First-principles data

With HSE06, we obtain for the (010) surface plane of AgCu9 intermetallic (C2/m) (7.2 Å thick film) a calculated VBM–CBM gap of 0.0 eV.